Computed values

We ran DFT-r2SCAN on the 12 non-hydroxyl O atoms (those within 4 Å of the defect) at interstitial H (charge -1; as a hydroxyl; nearest metals Ga at 2.4 Å, Ga at 2.6 Å, Zn at 2.9 Å, In at 2.9 Å and Zn at 3.0 Å) in InGaZnO$_{4}$ (amorphous) (remark: not checked against measurements; a learned potential made the glass; it may ionize in a larger cell; metals trap two of the electrons, and in HSE06 such forms are almost never as stable as charge +1; includes a lasting rearrangement of the glass; without the cell's charged background, about 0.2 eV higher per unit of positive charge) and found that its average initial-state O 1s BE shift vs. the same atoms in the defect-free cell is -0.09 eV.